DFT results

r2SCAN+rVV10 gives P42/nmc tetragonal ZrO2 containing 6.25% cerium on the metal sites (epitaxial constraint: polar phase (001), biaxial strain +2%, orientation of lowest energy for this phase, 1 SQS, Zr30Ce2O64) (remark: the tetragonal cell is distorted, and is tetragonal only on average) a volume per cation site of 35.69 Å³ and a mean in-plane stress (positive if tensile) of 1.0 GPa. LDA predicts that 6-layer MoS2 with AbA BcB AbA BcB AbA BcB stacking (stacking written from the bottom layer up, anion sites capitalized) (remark: not checked against measurements; the LDA lacks long-range dispersion) has an interlayer binding energy (per interface) of 12.55 meV/Å². PBE0-D3(BJ)//ωB97X-D3(BJ) predicts that gaseous SOCl2 (name: thionyl chloride) (remark: not checked against measurements) has a vertical ionization energy of 11.03 eV, an adiabatic ionization energy of 10.59 eV, a vertical electron affinity of 0.57 eV and an anion vertical detachment energy of 4.44 eV. r2SCAN with semicore states gives an In atom (bonded to 6 O at 2.09 to 2.37 Å) in InGaZnO4 in the amorphous phase (defect-free, melt-quenched sample 4) (remark: such values missed their lab check, which had only other elements; a learned potential made the glass) a quadrupole coupling C_Q of ¹¹⁵In of 243 MHz. HSE06 on r2SCAN geometries predicts that an O atom (bonded to 3 In and 1 Ga; 3.94 Å from the defect) at an O vacancy (charge +2; the missing O was bonded to 2 In and 1 Ga; nearest metals In at 2.1 Å, In at 2.7 Å, Ga at 3.0 Å, Ga at 3.1 Å and Ga at 3.2 Å) in a-In-Ga-O (cation ratio In:Ga = 1:1) (remark: such values missed their lab check; a learned potential made the glass; includes a lasting rearrangement of the glass) has a quadrupole coupling C_Q of ¹⁷O of 1.78 MHz. r2SCAN+rVV10 gives single Bi atom on free-standing monolayer 1H-MoS2 with a single Mo vacancy (remark: this method missed its lab check) a binding energy (at its deepest site, against the free atom, positive if bound) of 3.65 eV, an energy relative to the free atom (at the transition state for passing through) of -1.78 eV, an energy relative to bulk Bi (at its deepest site) of -1.10 eV, an energy relative to bulk Bi (at the transition state for passing through) of 0.76 eV, an energy relative to an adatom on the pristine sheet (at its deepest site) of -3.32 eV and an energy relative to an adatom on the pristine sheet (at the transition state for passing through) of -1.46 eV. HSE06 (partly with r2SCAN force constants) + T-matrix and Boltzmann transport predicts that W in an interstitial position (W_i) in w-AlN (neutral, defect concentration 1 × 10²⁰ cm⁻³) (remark: the same calculation in r2SCAN missed its lab check; from a small supercell, whose images affect the defect strongly) has a mean phonon-defect scattering rate (2 THz) of 7.5 ns⁻¹, a mean phonon-defect scattering rate (3 THz) of 59 ns⁻¹, a mean phonon-defect scattering rate (4 THz) of 250 ns⁻¹, a mean phonon-defect scattering rate (6 THz) of 260 ns⁻¹, a mean phonon-defect scattering rate (8 THz) of 200 ns⁻¹ and a mean phonon-defect scattering rate (12 THz) of 260 ns⁻¹. r2SCAN+rVV10 predicts that the reaction Hf-O + NH3 → Hf-NH2 + H-O of one molecule with one Hf-O bond in HfO2 glass (one bond chosen as representative, 2.04 Å long, coordination 6 O at the attacked Hf and 3 Hf at the leaving O, angles to the bond at that O 103° and 140°) (remark: this method missed its lab check on reaction energies; a learned potential made the glass; other bonds change too; the search is unsure in glasses with a metal; the attacked bond doesn't fully break; counted from a lower form of the glass) has a reaction energy (from the free gas and the empty glass, negative if favourable) of 1.51 eV. rev-vdW-DF2 on r2SCAN+rVV10 geometries gives the reaction Mg-O + H2O → Mg-OH + H-O of one molecule with one Mg-O bond in MgAl2O4 glass (for cleavage of one typical Mg–O bond of length 2.2 Å, Mg center bound to 5 O, departing O bound to 2 Al and 2 Mg, angles at O of 90°, 95° and 106° to the bond) (remark: the same calculation in r2SCAN+rVV10 missed its lab check on reaction energies; a learned potential made the glass; other bonds change too; the search is unsure in glasses with a metal) a reaction energy (from the free gas and the empty glass, negative if favourable) of 0.60 eV. r2SCAN gives an O atom (bonded to 1 In and 2 Ga; 3.35 Å from the defect) at interstitial H (charge -1; as a hydroxyl; nearest metals Ga at 2.6 Å, In at 2.7 Å, In at 2.8 Å, In at 2.9 Å and Zn at 2.9 Å) in amorphous In-Ga-Zn-O (In:Ga:Zn = 1:4:1) (remark: such values missed their lab check; a learned potential made the glass; metals trap two of the electrons, and in HSE06 such forms are almost never as stable as charge +1; includes a lasting rearrangement of the glass) a quadrupole coupling C_Q of ¹⁷O of 4.80 MHz and a field-gradient asymmetry η of 0.36. transition-state theory on HSE06-D3(BJ)//r2SCAN+rVV10 gives the etch step (*Si)3Si(OH) + HCl(g) → (*Si)3SiCl + H2O(g) (HCl replacing OH) on Si(111), with one OH on each top Si atom (1.15 nm² cell) (remark: r2SCAN+rVV10 missed its lab check on barriers; a higher saddle may lie on the way; a lower path may exist; the saddle covers only a later part of the step) a log10 of the rate of crossing the barrier in s⁻¹ (from the gas at 1 Torr, per free site, 25 °C) of -1.6, a log10 of the rate of crossing the barrier in s⁻¹ (from the gas at 1 Torr, per free site, 250 °C) of -0.1, a log10 of the rate of crossing the barrier in s⁻¹ (from the gas at 1 Torr, per free site, 600 °C) of 0.7, a log10 of the rate constant of crossing the barrier in s⁻¹ (from the start of the path, 25 °C) of 1.0, a log10 of the rate constant of crossing the barrier in s⁻¹ (from the start of the path, 250 °C) of 6.1 and a log10 of the rate constant of crossing the barrier in s⁻¹ (from the start of the path, 600 °C) of 8.8. ωB97X-D3(BJ) gives gaseous TiCp(NMe2)3⁺ (doublet, cation of: (cyclopentadienyl)tris(dimethylamido)titanium) a zero-point energy of 9.088 eV.